{"compound": "low-density a-InGaZnO₄ model with ρ = 5.24 g·cm⁻³", "system": "In atom (bonded to 5 O at 2.07 to 2.18 Å), defect-free quenched configuration #6", "method": "DFT (r2SCAN)", "remark": "such values missed their lab check, which had only other elements; a learned potential made the glass", "¹¹⁵In C_Q [MHz]": 269, "quadrupolar asymmetry": 0.52}
{"compound": "bixbyite indium(III) oxide", "space_group": "Ia3̄", "system": "O vacancy, total magnetization (μB): 0 for q = +2, 1 for q = +1", "method": "DFT (r2SCAN)", "remark": "one charge would lose its carrier to a band", "total mass-weighted distortion ΔQ (+2/+1) [amu^½ Å]": 1.82, "maximum atomic displacement between charge states +2 and +1 [Å]": 0.09}
{"compound": "rearranged form of amorphous Al2O3 with OH, after adsorbing 7.2 HF per nm²", "system": "removal of one surface atom as AlF3(g), 1.11 nm² cell", "method": "HSE06//r2SCAN+rVV10", "remark": "not checked against measurements; a rebuilt layer, which a real surface needn't reach; an upper bound; one patch of a glass that a learned potential made", "lowest-energy removal cost among the sites examined, any ligands taken off the surface [eV]": 2.84}
{"compound": "Y4RuCd", "space_group": "F-43m", "system": "r2SCAN structure", "method": "r2SCAN + Boltzmann transport with a constant relaxation time", "remark": "this method missed its lab check on Hall coefficients for a constant mean free path", "normal Hall coefficient at 295 K (low field, negative for n-type conduction) [×10⁻¹⁰ m³/C]": 11.1}
{"compound": "clean (110) facet of Mo", "system": "reaction GaMe3 → C3H8Ga* + H* (by C-H scission; GaMe3 = trimethylgallium) at a full inhibitor layer of aniline (bound by aniline → C6H6N* + ½ H2; 2.6 per nm²), surface cell area 1.54 nm², p = 10 Pa", "method": "transition-state theory on optB88-vdW//r2SCAN+rVV10", "remark": "not checked against measurements; the inhibitors move aside, over an unknown barrier; with estimated vibrations", "common logarithm of the forward reaction rate coefficient (per second, from the adsorbed state) at 250 °C": -5.6}
{"compound": "elementary step Ru(cyclo[CH₂CHCHCHCHCH])(ads) → Ru(ads) + cyclo[CH₂CHCHCHCHCH](ads) on the Ru(101̄5) surface", "method": "RPBE//rev-vdW-DF2", "remark": "this method puts whole depositions too far uphill", "reaction energy for separately adsorbed reactants and products [eV]": 0.06}
{"compound": "Ni₃Sn", "space_group": "Pmmn", "system": "in the setting with a < b", "method": "TASK", "remark": "not checked against measurements", "total Fermi surface area, summed over both spins [Å⁻²]": 30.3, "mean Fermi velocity vF [×10⁵ m/s]": 4.56, "N(EF) [states/(eV atom)]": 0.540}
{"compound": "Si(100)-(2×1) with H-Si-Si-H surface dimers (one H per dimer atom)", "system": "reaction Si-H* + SiH4 → Si-SiH3* + H2, 1.18 nm² surface unit cell", "method": "ωB97M-V//r2SCAN+rVV10", "remark": "r2SCAN+rVV10 missed its lab check on barriers", "activation energy Ea referenced to the adsorbed state [eV]": 2.86, "ΔE‡ relative to the separated reactants [eV]": 2.59}
{"compound": "Cl_O in amorphous In-Zn oxide (In:Zn = 1:2)", "system": "mean over sites, EF = E_CBM, vs. ½Cl₂ and ½O₂", "method": "HISS", "remark": "a learned potential made the glass; not checked against measurements", "ΔEf (charge +1) [eV]": 1.57}
{"compound": "WC", "space_group": "P-6m2", "system": "Co migration by the interstitial mechanism", "method": "DFT (r2SCAN)", "remark": "not checked against measurements", "migration energy in the (001) plane [eV]": 3.38, "upper bound on the migration barrier for three-dimensional diffusion [eV]": 5.26, "formation energy of the highest transition state for Co migration, referenced to bulk Co [eV]": 9.14}
{"compound": "amorphous In-Ga-Zn-O (In:Ga:Zn = 1:3:6)", "system": "Ga atom (bonded to 4 O; 3.27 Å from the defect) at an O vacancy holding one H (charge +1; as H on metal; the missing O was bonded to 1 Ga and 2 Zn; nearest metals Ga at 1.8 Å, Zn at 1.9 Å, Zn at 2.3 Å, Zn at 2.6 Å and Ga at 3.3 Å)", "method": "DFT (r2SCAN)", "remark": "not checked against measurements; a learned potential made the glass; without the cell's charged background, about 0.2 eV higher per unit of positive charge; with the core hole its sign may differ", "initial-state ΔBE(Ga 1s) vs. the Ga mean in the defect-free film [eV]": -0.02, "initial-state gallium 1s core-electron binding energy minus that of the same atom without the defect [eV]": 0.00}
{"compound": "gas-phase dissociation Si(vinyl)Cl2⁺ → Si(vinyl)Cl⁺ + Cl", "method": "ωB97M-V//ωB97X-D3(BJ)", "remark": "not checked against measurements", "E_diss at 0 K [eV]": 4.69}